Calculated properties

Ag6Zn6Sn (space group C2/m, #12), Cd(Ag) defect (site 3 of 3), 1/12 substitution by DFT-r2SCAN (remark: doubtful: the cells may differ in a second way, such as a distortion that only some of them made, so their differences needn't come from the stated change) -> average DOS within approximately ±0.4 eV of the Fermi level 0.235 states/eV per atom
YCoAl5 (space group P4/mmm, #123), Ge(Al) defect (12-fold site), 1/20 substitution by TM (remark: doubtful: the k-mesh, or the interpolation on it, may be too coarse) -> average DOS within approximately ±0.4 eV of the Fermi level 0.340 states/eV per atom
Sr2MgZn (space group R3m), Sn substituting for Mg, 1 in 7 by DFT-r2SCAN -> average DOS within approximately ±0.4 eV of the Fermi level 0.836 states/eV per atom
Sr2CaIr (space group Pnma, #62), Fe(Ir) defect, 1/8 substitution by DFT-r2SCAN -> average DOS within approximately ±0.4 eV of the Fermi level 0.564 states/eV per atom, spin polarisation in the vicinity of the Fermi level 2.68 %, total spin magnetic moment of the cell 2.291 μ_B, max. atomic spin moment ms 2.945 μ_B
Sc3Rh2Al (space group P4/mmm, #123), neutral Rh(Sc) defect (next to 4 Al, 4 Rh and 6 Sc), simulation box of 24 atoms by DFT-HSE06 -> average DOS within approximately ±0.4 eV of the Fermi level 0.371 states/eV per atom
Ta8Pt (space group I4/mmm, #139), neutral H(i) defect, simulation box of 27 atoms by DFT-r2SCAN -> average DOS within approximately ±0.4 eV of the Fermi level 0.717 states/eV per atom
NbMoCo8Al2 (space group P3m1, #156), neutral V(Al) defect (next to 3 Al, 12 Co and 1 Nb), simulation box of 36 atoms by DFT-r2SCAN -> average DOS within approximately ±0.4 eV of the Fermi level 0.928 states/eV per atom, spin polarisation in the vicinity of the Fermi level -40.32 %, max. atomic spin moment ms 1.840 μ_B
Ca2AgGa3Al4 (space group C222) by rMS-RPBEl -> average DOS within approximately ±0.4 eV of the Fermi level 0.274 states/eV per atom
A15 V3Sn, Ir(V) defect, 1/24 substitution by DFT-r2SCAN -> average DOS within approximately ±0.4 eV of the Fermi level 1.053 states/eV per atom
TaMnCoGa (space group F-43m, #216), Fe(Co) defect, 1/8 substitution by DFT-PBEsol -> average DOS within approximately ±0.4 eV of the Fermi level 0.839 states/eV per atom
C14 Laves phase ScTc2 (space group P63/mmc), neutral Tc vacancy (6-fold site), 36-atom cell by optB88-vdW -> average DOS within approximately ±0.4 eV of the Fermi level 0.986 states/eV per atom
Y6ZnSe5 (space group C2/m), neutral Y vacancy (site 1 of 2), 36-atom cell by DFT-PBEsol -> average DOS within approximately ±0.4 eV of the Fermi level 0.409 states/eV per atom
SrAu2Ag2 (space group I4/mmm, #139) by rev-vdW-DF2 -> average DOS within approximately ±0.4 eV of the Fermi level 0.337 states/eV per atom
Cu5Sn (space group F-43m, #216), Cd(Sn) defect, 1/4 substitution by DFT (LDA) -> average DOS within approximately ±0.4 eV of the Fermi level 0.374 states/eV per atom
Y6GaSn2 (space group P-62m, #189), neutral V(Sn) defect, simulation box of 27 atoms by DFT-r2SCAN -> average DOS within approximately ±0.4 eV of the Fermi level 1.239 states/eV per atom
C49 ZrSi2, Mn(Si) defect (next to 2 Si and 6 Zr), 1/36 substitution by DFT-PBEsol -> average DOS within approximately ±0.4 eV of the Fermi level 0.261 states/eV per atom, spin polarisation in the vicinity of the Fermi level 2.58 %, total spin magnetic moment of the cell 3.249 μ_B, max. atomic spin moment ms 2.911 μ_B